Computed values

Q: What does HSEsol give for a substitutional boron impurity at the magnesium site neighboring a missing magnesium atom in rock-salt magnesia (most stable geometry for each charge state) (remark: not checked against measurements)?
A: The Ω_rel for q = +1 with EF at the valence-band maximum is 4.8 Å3, the relaxation volume ΔV_rel of the +1 charge state, Fermi energy at the conduction band edge is 15.0 Å3, the min. slope of formation energy vs. (001) biaxial tensile strain across orientational variants of the defect, q = +1, EF = VBM is -107 meV/%, the (dE_f/dε_∥)_max over orientations, (001) biaxial strain, tension positive, q = +1, EF = E_VBM is -25 meV/%, the rate of change of the formation energy with uniaxial-stress tensile strain along [110], q = +1, Fermi energy at the valence band edge, lowest value over orientations is -85 meV/% and the formation energy change per unit tensile strain under [110] uniaxial stress, highest value over orientations, q = +1, EF at the valence band maximum is 17 meV/%.

Task: estimate the LC-ωPBE-D3(BJ)/SMD//B3LYP-D4 result for the reaction In(OH)2(H2O)-AsH2 + CH3COOH (aq, In-As cleavage, InAs cluster model) (3 additional explicit water molecules, 1 M etchant, pathway in which the metal first binds the incoming group) (remark: this method missed its lab check; the vibrations don't confirm a saddle; includes the metal's uptake of water; the metal may hold too few waters).
Answer: G(TS4) − G(separated reactants) for In-As cleavage at 25 °C 11.8 kJ mol⁻¹

Task: estimate the rev-vdW-DF2 result for the bond-breaking step that turns adsorbed AlH(CH3)2 into adsorbed Al(CH3)2 plus hydrogen adatom on Al/Sc-terminated Al3Sc(111) (remark: this method puts whole depositions too far uphill).
Answer: energy of reaction with all species adsorbed separately -0.30 eV

Task: estimate the HSE result for a platinum interstitial in diamond cubic silicon (charge +1, spin 1/2, about C2h symmetry, nucleus: Si with 4 Si at 2.35 to 2.37 Å, 3.75 Å from the atom with the most spin, mean of 4 alike) (remark: probably depends on the cell's size; the isotropic part lacks core polarization).
Answer: isotropic hyperfine constant a(²⁹Si) -5.40 MHz and ²⁹Si anisotropic hyperfine parameter b (with A∥ = a + 2b) -1.78 MHz

Q: What does PBE0-D3(BJ) on r2SCAN+rVV10 geometries give for one Ar atom in amorphous-phase TiO2 (at one supercell's bottleneck, ringed by 5 Ti and 5 O atoms and centred 1.62 Å from the nearest atom of the empty host, with a closest Ar–O contact of 2.44 Å) (remark: not checked against measurements; a learned potential made the glass; bonds of the glass change)?
A: The percolation barrier for permeation through the glass, measured from the free gas is 3.77 eV and the diffusion barrier (highest point on the lowest-barrier path through the glass, relative to the lowest-energy site) is 3.35 eV.

Q: What does r2SCAN with HSE06 band edges give for a substitutional hafnium impurity at the aluminum site in 2H-aluminum nitride (using elemental reference phases for the atomic chemical potentials) (remark: not checked against measurements)?
A: The formation energy (EF = Eg/2) is 0.58 eV and the ground-state defect charge for EF − EV = Eg/2 is 1 e.

Task: estimate the rev-vdW-DF2 result for the band of the skeletal bend at Hf bonded to three N and O (mixed with the skeletal bend at N bonded to two C and Hf; torsion of CH3 bonded to N; one mode per cell) at the reacting site after the step O-H* + Hf(NEtMe)4 → O-Hf(NEtMe)3* + HNEtMe on amorphous SiO2 with 4.1 OH per nm² (1.5 nm² cell) (remark: not checked against measurements; one small patch, and a learned potential made the glass; the product may have lower forms; less sure, as it couples to atoms that were held).
Answer: IR intensity per cell with the field normal to the surface 11 km/mol

Task: estimate the ωB97M-V//ωB97X-D3(BJ) result for the gas-phase dissociative electron attachment e⁻ + TeOCl2 → TeOCl⁻ + Cl (remark: not checked against measurements; a ground state's spin is unsure).
Answer: thermochemical onset at 0 K 0.35 eV